Simulation summary

At the HISS level, a (001)-oriented film of Ni2Al5 (≈10 Å thick, Al → Ti substitution at the outermost Al sites) shows a theoretical band-gap energy of 0.0 eV.

At the optB86b-vdW level, neutral Pd on the Ag site in tetragonal La2Pd3AgP4 [P-4m2, no. 115] (40-atom cell, chemical potentials of the pure elements) (remark: doubtful: it includes the strain energy of another functional's geometry) shows a formation energy of -1.0 eV.

According to r²SCAN+rVV10, the (100) face of tetragonal MnAl3 [P42/mnm, no. 136] (6.2 Å thin film) has a workfunction of 4.1 eV.

According to PET-OMat-S (machine-learned potential), the (100) face of tetragonal ScRuPtSn [I-4m2, no. 119] (6.4 Å thin film) has a surface energy σ of 1.4 J m⁻².